Computed values

At the r2SCAN+rVV10 on rev-vdW-DF2 geometries level, an ordered monolayer of the sulfonic acid C10H5F17O3S (R-SO3H → RSO3* + ½ H2, R = 1H,1H,2H,2H-perfluorodecyl) on Mo(110) (clean surface) (remark: this kind of calculation missed its lab check) shows an energetically most favorable coverage on a per-molecule basis (out of 2.38, 2.86 and 3.58) of 2.86 molecules/nm².